{"compound": "Ta₂CSe₂", "space_group": "P3̄m1, No. 164", "method": "r2SCAN+rVV10", "DOS at the Fermi level (SOC included) [per eV per atom]": 0.17}
{"compound": "W₃Te₂Se₄", "space_group": "P6̄m2, No. 187", "system": "Te on the W site, 1a position with (x, y, z) = (0, 0, 0)", "method": "r2SCAN+rVV10 with HSE06 band edges", "remark": "further charges may be stable", "no. of unpaired e⁻ (charge -1)": 1}
{"compound": "monoclinic hafnium oxide", "space_group": "P2₁/c, No. 14", "system": "Mg-on-Hf substitution paired with an O vacancy defect", "method": "HSE06", "remark": "the host may rearrange around Mg_Hf–v_O(+2)", "net magnetic moment of the defect with charge +2 [μB]": 0}
{"compound": "strontianite (strontium carbonate)", "system": "N-on-O substitution, crystallographic site 4c, frac. coords. [0.1, 0.25, 0.59]", "method": "r2SCAN with HSE06 band edges", "remark": "further charges may be stable", "E(0/−) - E_VBM [eV]": 3.10, "E_CBM - E(0/−) [eV]": 3.34}